Computed values

When TlCuIF2 (P2_1/m, monoclinic) is calculated with DFT-r2SCAN, the me* along b is 0.57 m0, the effective mass of electrons at an angle of 2° to the crystallographic a axis is 1.7 m0 and the electron effective mass me* at 2° from the (001) normal is 9.0 m0. When SrIn2Bi (P4/mmm) is calculated with r2SCAN+rVV10, the interband part of Im ε(ω) at a photon energy of 3 eV is 8.3 and the interband part of Im ε(ω) at a photon energy of 5 eV is 4.2.